DFT results

Within r²SCAN+D3(BJ)-ATM, Mg2CdZnO4 in Cm (remark: doubtful: it includes the strain energy of another functional's geometry) is found to have a ΔE_f of -2.12 eV per atom.
Within r²SCAN, ordered Cd₀.₈Mg₀.₂Te in Imm2 is found to have a ΔE_f of -0.66 eV per atom.